DFT results

Crystal & Space group & Functional & Result \\
\hline
AuHfN & I4/mmm, No. 139 & DFT-r2SCAN & bulk resistivity times mean free path along the axis where the product is largest 43.7 ×10⁻¹⁶ Ω m² \\
Mg2Pd3Hg & Cmmm, No. 65 & DFT-r2SCAN & mean ε2 over 800–2500 nm (interband only, no Drude term) 33 \\
Pt8GaSi2 & C2/m, No. 12 & DFT-r2SCAN & N_5d(E_F) of Pt in states/(eV·Pt atom) 0.32; N_4s(E_F) of Ga in states/(eV·Ga atom) 0.069; N_4p(E_F) of Ga in states/(eV·Ga atom) 0.22; N_3p(E_F) of Si in states/(eV·Si atom) 0.20 \\
Fe5Co & C2/m, No. 12 & DFT-r2SCAN & μ_0M 2.53 T; spin polarization at the Fermi level -51 % \\